Simulation summary

aluminum phosphide (AlP) [P4₂/mnm] (-1.5% biaxial strain in the (100) plane) was studied in GFN1-xTB (tight binding), where its ΔE vs. the undeformed cell equals 2.855 meV/atom and its average in-plane stress (tensile positive) equals -1.378 GPa.

Within PET-OMAD-S+D3(BJ) (machine-learned potential), Cu₂CdSnSe₃Te [Cm] (-1.5% biaxial strain in the (010) plane) is found to have a ΔE vs. the undeformed cell of 3.252 meV/atom and an average in-plane stress (tensile positive) of -1.448 GPa.

Within PBEsol, Fr2AgAsCl6 [Fm-3m] (-1.2% biaxial strain in the (001) plane) is found to have a ΔE vs. the undeformed cell of 1.364 meV/atom and an average in-plane stress (tensile positive) of -0.689 GPa.

Within SOGGA11, CsRbOsO₂F₄ [Cm] (-1.5% biaxial strain in the (001) plane) is found to have a ΔE vs. the undeformed cell of 1.961 meV/atom and an average in-plane stress (tensile positive) of -0.551 GPa.

MgCu2SiSe4 [Pmn21] (+6.75% shear strain between [010] and [100]) was studied in PET-OMat-S (machine-learned potential), where its ΔE vs. the undeformed cell equals 6.813 meV/atom and its shear component of the stress tensor equals 1.429 GPa.

lithium silver gallium sulfide (LiAgGa₂S₄) [I4̄2m] (+2.4% biaxial strain in the (001) plane, other dimensions held) was studied in PBEsol, where its ΔE vs. the undeformed cell equals 8.982 meV/atom and its average in-plane stress (tensile positive) equals 2.925 GPa.

Within LDA, Al₃BN₂P₂ [P4̄m2] (+0.8% biaxial strain in the (001) plane) is found to have a ΔE vs. the undeformed cell of 1.168 meV/atom and an average in-plane stress (tensile positive) of 1.853 GPa.

Within optB88-vdW, sodium lithium silver iodide (NaLi₂AgI₄) [I4̄2m] (-4.5% uniaxial strain along [110]) is found to have a ΔE vs. the undeformed cell of 2.228 meV/atom and a uniaxial stress (+ tensile, − compressive) of -0.494 GPa.

tetradymite-type Bi₂Te₂Se [R3̄m] (+1.8% shear strain between [11-20] and [1-100]) was studied in GFN1-xTB (tight binding), where its ΔE vs. the undeformed cell equals 0.759 meV/atom and its shear component of the stress tensor equals 0.477 GPa.

Within PBEsol, Li₂MgGeTe₄ [I4̄] (-1% biaxial strain in the (001) plane) is found to have a ΔE vs. the undeformed cell of 0.419 meV/atom and an average in-plane stress (tensile positive) of -0.223 GPa.

scandium zinc tin oxide (Sc₂ZnSnO₆) [R3] (-1% uniaxial strain along [0001]) was studied in r2SCAN, where its ΔE vs. the undeformed cell equals 0.686 meV/atom and its uniaxial stress (+ tensile, − compressive) equals -1.892 GPa.

Within LDA, MgZnO2 [P3m1] (-1% biaxial strain in the (0001) plane) is found to have a ΔE vs. the undeformed cell of 1.350 meV/atom and an average in-plane stress (tensile positive) of -1.936 GPa.